Simulation summary

We ran LAK on r2SCAN geometries on an O atom (bonded to 2 Ga and 2 Zn at 1.88 to 2.07 Å) in amorphous InGaZnO4 (defect-free, quenched sample 4) (remark: such values missed their lab check; a learned potential made the glass) and found that its ¹⁷O quadrupole coupling constant (C_Q) is 3.82 MHz.